crystal  system  method  remark  result
thermal AB-cycle ALD of Mo5Si3 (A = MoO2Br2, B = SiH3CH3) on Si-terminated Mo5Si3(110)  doses: 10 Pa for 2 s then 100 Pa for 10 s, with 5 s purges  a mean-field microkinetic model on optB88-vdW//rev-vdW-DF2 (worse than guessing on published processes)  this model missed its lab check; some by-products' volatility is assumed; saturation is unsure, as dense layers rebuild the surface; no growth of Mo5Si3, with solid SiO2 favoured; that may be false, as this functional puts deposition too far uphill  net GPC (Mo, 400 °C) 0.00 atoms/nm²; net GPC (Si, 400 °C) 0.00 atoms/nm²
Mo-on-Mo(321) thermal ALD (MoO2(acac)2 → O2)  doses: 10 Pa for 2 s then 100 Pa for 10 s, with 5 s purges, acac: acetylacetonate  a mean-field microkinetic model on RPBE//rev-vdW-DF2 (worse than guessing on published processes)  this model missed its lab check; every site acts as a step edge in the model; the precursor already loosens a ligand as it lands; the model has no sink for the precursor's carbon, so any that stays limits growth; saturation is unsure, as dense layers rebuild the surface; no growth of Mo, with solid Mo4O11 favoured; that may be false, as this functional puts deposition too far uphill  net GPC (Mo, 100 °C) 0.00 atoms/nm²; net GPC (Mo, 300 °C) 0.00 atoms/nm²; net GPC (Mo, 400 °C) 0.00 atoms/nm²
thermal ALD Mo2N from MoF5 + NH3 + H2 (in that order) on Mo/N-terminated β-Mo2N(001)  doses: 10 Pa for 2 s then 100 Pa for 10 s then 100 Pa for 10 s, with 5 s purges  a mean-field microkinetic model on rev-vdW-DF2 (worse than guessing on published processes)  this model missed its lab check; the model lacks some of a nitride's states, so a lack of growth may be false; growth from the precursor alone may be false; saturation is unsure, as dense layers rebuild the surface; by-products leave only because the model's crowding weakens their binding; self-limited growth, off the film's composition  net GPC (Mo, 400 °C) 0.59 atoms/nm²; net GPC (N, 400 °C) 0.59 atoms/nm²